Calculated properties

As1 Hf2 P1 (space group R3m), neutral As vacancy (V_As), 52-atom cell; PBEsol; density of states N(E) averaged over approximately E_F ± 0.4 eV: 0.264 states/eV per atom
Ca4MgIn3 (space group R-3m), Sn substituting for In (14-fold site), 1 in 12; r²SCAN; density of states N(E) averaged over approximately E_F ± 0.4 eV: 0.431 states/eV per atom
Au1 Ba2 La1 (space group P4mm); PBEsol; density of states N(E) averaged over approximately E_F ± 0.4 eV: 1.310 states/eV per atom
Hf10 In3 Sb3 (space group P-62m), Zn-for-In substitution (Zn_In), 1 in 6; HSE06; density of states N(E) averaged over approximately E_F ± 0.4 eV: 0.441 states/eV per atom
CaFe2SiP (space group I4mm), neutral Ca vacancy, 25-atom cell; r2SCAN+rVV10 (remark: doubtful: the cells may be in different spin or electronic states, so their differences needn't come from the stated change); density of states N(E) averaged over approximately E_F ± 0.4 eV: 0.459 states/eV per atom; total spin moment m_s of the cell: 22.48 μB
Ca1 In5 Pt1 (space group P4/mmm); SG4; density of states N(E) averaged over approximately E_F ± 0.4 eV: 0.354 states/eV per atom
alpha-Ta2C (space group P-3m1), Cd substituting for Ta, 1 in 18; r2SCAN-L; density of states N(E) averaged over approximately E_F ± 0.4 eV: 0.291 states/eV per atom
Cu1 Hf2 Ni5 (space group Pmm2); HSE06; density of states N(E) averaged over approximately E_F ± 0.4 eV: 0.362 states/eV per atom
Pt2 S2 Se1 Te1 (space group P2/m); rVV10; density of states N(E) averaged over approximately E_F ± 0.4 eV: 0.297 states/eV per atom
Co1 Mg1 (space group Fd-3m), neutral Mg vacancy (V_Mg), 24-atom cell; PBEsol; density of states N(E) averaged over approximately E_F ± 0.4 eV: 1.049 states/eV per atom; spin polarization ratio near the Fermi energy: -45.69 %; maximum local spin moment: 1.509 μB
Ag1 Pt1 (space group Pmmn); LDA (VWN); density of states N(E) averaged over approximately E_F ± 0.4 eV: 0.476 states/eV per atom
Ti3Ni4 (space group R-3), Rh substituting for Ti, 1 in 12; PBEsol; density of states N(E) averaged over approximately E_F ± 0.4 eV: 0.848 states/eV per atom
L13 Pt3Cu, neutral Pt vacancy (V_Pt) (next to 4 Cu and 8 Pt), 32-atom cell; OFR2; density of states N(E) averaged over approximately E_F ± 0.4 eV: 1.005 states/eV per atom
Ga4 Pd3 Pt1 Sr2 (space group P-4m2); r²SCAN; density of states N(E) averaged over approximately E_F ± 0.4 eV: 0.478 states/eV per atom
P3 Tc2 (space group C2/m); HSEsol; density of states N(E) averaged over approximately E_F ± 0.4 eV: 0.196 states/eV per atom
N3 Nb2 Ta1 (space group Imm2), C-for-N substitution (C_N) (site 4 of 4), 1 in 12; r²SCAN; density of states N(E) averaged over approximately E_F ± 0.4 eV: 0.240 states/eV per atom